Computed values

the reaction HCOOH* → HCO* + OH* on Mo(110) precovered with 8.9 Cl per nm², 1.12 nm² cell / harmonic transition-state theory on optB88-vdW//rev-vdW-DF2 (remark: the same calculation in rev-vdW-DF2 missed its lab check on clean surfaces' barriers; the layer rearranges into a higher form than its reference, and a lower one may exist) / log10 of the forward rate constant in s⁻¹ (200 °C): -0.4 / log10 of the forward rate constant in s⁻¹ (300 °C): 1.4 / log10 of the forward rate constant in s⁻¹ (400 °C): 2.6 / log10 of the backward rate constant in s⁻¹ (300 °C, per site at unit coverages): -0.9 / log10 of the reaction probability per collision from the gas (300 °C, if the layer doesn't block it): -11.3
gaseous MgCp(SMe)⁻, doublet, anion of: (cyclopentadienyl)(methanethiolato)magnesium / ωB97X-D3(BJ) / zero-point energy: 3.314 eV